Calculated properties

ordered In₀.₆Al₀.₄P (C2), (100) facet, 13.5 Å slab; MS0 (remark: doubtful: it includes the strain energy of another functional's geometry); surface energy γ: 1.63 J/m²